Calculated properties

RPBE-D3//r²SCAN+rVV10 predicts that F$_2$ adsorbed on aminated monoclinic HfO$_2$(001), with 3.8 bridging NH$_2$ and 3.8 bridging OH per nm² (coverage 0.95 per nm², reacted: split into F (on N) and F (on Hf), 1 F-F bond opened) (remark: not checked against measurements; the surface is metastable, as it has a lower form; other products may be lower) has a reactive adsorption energy from the gas (negative if exothermic) of -4.10 eV.
HSE06-D3//r²SCAN+rVV10 predicts that Hf(NMe2)4 adsorbed on GaN(10-10), with one OH on each top Ga and one H on each top N (coverage 1.01 per nm², reacted: split into HfC6H18N3 (on O) and C2H7N (with H from the surface, unbound), 1 Hf-N bond opened) (remark: not checked against measurements; other products may be lower) has a reactive adsorption energy from the gas (negative if exothermic) of -2.30 eV.